DFT results

bare Mo(110) slab, reaction MoO2Cl2 → MoO2Cl* + Cl* at a full inhibitor layer of 3-hexyne (bound by hexyne → C6H9* + ½ H2; 3.3 per nm²), less one molecule per cell,, A = 1.54 nm² per cell by optB88-vdW//r2SCAN+rVV10 (remark: not checked against measurements; an unconfirmed saddle) → ETS − E(separated reactants) -3.60 eV, activation barrier relative to the adsorbed state 0.49 eV
HfSiO4 (I41/amd), vacancy of Si next to interstitial H, charge -3, atom: O with 1 H at 0.98 Å and 2 Hf at 2.04 to 2.16 Å, 1.0 Å from the defect by r2SCAN meta-GGA → net Bader charge on O in the ground state -1.33 e, O Bader charge variation ΔQ with respect to the perfect lattice 0.15 e
the Σ27 (115)[1-10] symmetric tilt grain boundary in rock-salt HfN by r2SCAN meta-GGA (remark: not checked against measurements) → separation energy 2.32 J m⁻²
2×1-reconstructed Si(100) with each dimer atom terminated by one H, reaction Si-H* + SiH2(NEt2)2 → Si-SiH2(NEt2)* + HNEt2 (ligand exchange on a hydrogen-ended surface), A = 1.18 nm² per surface cell by HSE06-D3(BJ)//r2SCAN+rVV10 (remark: not checked against measurements; the by-product is still bonded) → ΔE_rxn from the separated reactants to the adsorbed products, prior to desorption -0.14 eV, desorption energy of the gas-phase product 0.02 eV
CaF2-type cobalt disilicide by r2SCAN (VASP) (remark: not checked against measurements) → resistivity–mean free path product, constant-λ approximation 9.34 ×10⁻¹⁶ Ω m²
periodic stack of TiO₂ and ZrO₂ (001) layers sharing one rutile lattice, alternating 2 and 2 cation planes, relaxed to zero stress, space group I4̄, ideal rutile axes with a ≤ b, single-domain response at constant strain and 0 K by DFT (PBEsol) (remark: the same calculation in r2SCAN+rVV10 missed its lab check; undoped rutile TiO2 comes out much too soft) → average static permittivity ⟨εs⟩ 67.1, cross-plane static dielectric constant κ 63.2, static relative permittivity along the a axis 69.0, static εr along b 69.0, c-axis static κ 63.2
wurtzite AlN with 2.08% Be on the cation sublattice and 2.08% O on the anion sublattice, σ = 0, single SQS configuration, Al₄₇BeN₄₇O by HSE06 hybrid DFT (remark: the same calculation in r2SCAN+rVV10 missed its lab check) → square of the thickness-mode electromechanical coupling factor kt 7.2 %
a single Co adatom at a B step (with a triangular microfacet) of Co(0001) by transition-state theory on RPBE (remark: the same calculation in r2SCAN+rVV10 missed its lab check on barriers; the prefactor is assumed, and may be tenfold off) → exchange rate per path for step descent at 25 °C 3.5e+07 s⁻¹, exchange rate per path for step descent at 100 °C 3.3e+08 s⁻¹, exchange rate per path for step descent at 250 °C 4.3e+09 s⁻¹, exchange rate per path for step descent at 400 °C 1.8e+10 s⁻¹